* HfAu3 (Pmmn): r2SCAN+rVV10, corrected for spin-orbit coupling E_form -0.54 eV per atom